Calculated properties

## omega-zirconium in P6/mmm
DFT (r2SCAN) results
density: 6.55 g/cm³
energy above competing phases: 0 meV/atom
cohesive energy: 5.69 eV/atom
states at Fermi level: 0.87 per eV per atom
lab value: density = 6.59 g/cm³ (ω); Zr (P63/mmc): cohesive energy = 6.34 eV per atom (heat of sublimation)

## Ti₄NbN₄ in I4/m
DFT (r2SCAN) results
density: 5.89 g/cm³
energy above competing phases: 31 meV/atom
cohesive energy: 6.63 eV/atom
states at Fermi level: 0.43 per eV per atom

## Ba₂SrO₃ in P3̄m1
r2SCAN+rVV10 results
density: 5.79 g/cm³
energy above competing phases: 20 meV/atom
cohesive energy: 5.37 eV/atom

## Rb2ZrTe3 in P21/c
r2SCAN+rVV10 results
density: 4.70 g/cm³
energy above competing phases: -30 meV/atom
cohesive energy: 3.75 eV/atom

## Y₃InN in Pm3̄m
DFT (r2SCAN) results
density: 5.90 g/cm³
energy above competing phases: -97 meV/atom
cohesive energy: 5.09 eV/atom
states at Fermi level: 0.40 per eV per atom

## TmMn4Si2 in Cmmm
DFT (r2SCAN) results
density: 6.94 g/cm³
energy above competing phases: 31 meV/atom
states at Fermi level: 0.33 per eV per atom

## FeAlO₃ in R3̄
r2SCAN+U results
density: 4.63 g/cm³
energy above competing phases: 38 meV/atom

## Fe6AlGe in P4/mmm
DFT (r2SCAN) results
density: 7.45 g/cm³
energy above competing phases: 32 meV/atom
cohesive energy: 4.53 eV/atom
states at Fermi level: 0.55 per eV per atom

## full-Heusler Ru₂CrGe
DFT (r2SCAN) results
density: 10.23 g/cm³
energy above competing phases: -165 meV/atom
cohesive energy: 5.29 eV/atom

## Na2CaO2 in P-3m1
DFT (r2SCAN) results
density: 2.89 g/cm³
energy above competing phases: 61 meV/atom
cohesive energy: 4.02 eV/atom

## rock-salt sodium fluoride
DFT (r2SCAN) results
density: 2.88 g/cm³
cohesive energy: 3.93 eV/atom
lab value: density = 2.78 g/cm³ (villiaumite), cohesive energy = 760 kJ/mol, or 3.94 eV per atom (atomization energy of the solid, per formula unit)

## B2 ZrRu in Pm-3m
DFT (r2SCAN) results
density: 9.22 g/cm³
energy above competing phases: -218 meV/atom
cohesive energy: 6.71 eV/atom
states at Fermi level: 0.23 per eV per atom